Calculated properties

polar orthorhombic (Pca21) ZrO2 with Mg on 3.12% of the cation sites and compensating vacancies on 1.56% of the O sites ((001) film at +1% biaxial strain, one quasi-random Zr31MgO63 cell, uniform polarization reversal with oxygen crossing the cation planes, through Pbcm) was studied in r2SCAN+rVV10, where its volume per cation site (at the transition state) equals 33.48 Å³ and its calculated band gap (at the transition state) equals 3.68 eV.
cerium-doped ZrO2 in the polar Pca2_1 phase, Ce on 6.25% of cation sites ((111) thin film, in-plane biaxial strain 0%, one Zr30Ce2O64 quasirandom supercell, homogeneous ferroelectric switching along the polar/spacer layer-exchange path) was studied in r2SCAN+rVV10, where its volume per cation site (at the transition state) equals 34.40 Å³ and its calculated band gap (at the transition state) equals 2.60 eV.
vacancy-compensated Sr-doped Pca2₁ ZrO2, Sr on 3.12% of cation sites and vacancies on 1.56% of O sites (biaxially strained (-3%) (111) film, single Zr31SrO63 SQS, coherent polarization reversal, O-crossing path through Pbcm (cation planes traversed)) was studied in r2SCAN+rVV10, where its volume per cation site (at the transition state) equals 32.52 Å³ and its calculated band gap (at the transition state) equals 3.78 eV.